Q: What does rVV10 give for ordered Hf0.5Zr0.5S1.5Te0.5 in P3m1?
A: The second-order elastic constant C33 is 41.26 GPa, the second-order elastic constant C44 is 7.22 GPa and the Poisson's ratio from the Hill-averaged bulk and shear moduli is 0.271.